DFT results

According to r2SCAN fit to orders, Monte Carlo, RbMnCrF6 (space group F-43m) (transition: Curie) has a TC from Jij fitted to energies of spin configurations of 79 K.
According to a study of an altermagnet's splitting in HSE06 (with PBEsol's k-mesh correction), monoclinic Mg3Ni2Al2O8 (space group C2/m) (remark: from a coarse k-mesh) has an average altermagnetic splitting ⟨ΔE⟩ from HSE06 of 0.093 eV.
At the DFT (PBE) level, half-Heusler ScPtSb shows a density ρ of 9.20 g cm⁻³, a decomposition energy (negative if stable) of -245 meV per atom and a cohesion energy of 5.28 eV atom⁻¹.
At the r2SCAN+U level, monoclinic BeMnCrO4 (space group P2_1/c) shows a magnetization M of 0.43 μB/atom.